DFT results

According to r²SCAN, InPO4·H2O (space group P-1) has a nearest neighbours (H–O) of 0.98 Å, a nearest neighbours (P–O) of 1.51 Å and a nearest neighbours (In–O) of 2.08 Å.

According to r²SCAN+U, Li2NiMnTi2O8 (space group C2/m, no. 12) has a nearest neighbours (Li–O) of 1.91 Å, a nearest neighbours (Mn–O) of 1.91 Å, a nearest neighbours (Ti–O) of 1.94 Å and a nearest neighbours (Ni–O) of 2.06 Å.

According to r²SCAN+rVV10, C10H10FNO3S (space group P-1) has a nearest neighbours (H–N) of 1.03 Å, a nearest neighbours (C–H) of 1.08 Å, a nearest neighbours (C–O) of 1.21 Å, a nearest neighbours (C–F) of 1.35 Å, a nearest neighbours (C–C) of 1.38 Å and a nearest neighbours (O–S) of 1.52 Å.

At the r²SCAN+rVV10 level, TlSeS (space group C2, no. 5) shows a nearest neighbours (S–S) of 2.06 Å, a nearest neighbours (Se–S) of 2.27 Å and a nearest neighbours (Tl–S) of 3.20 Å.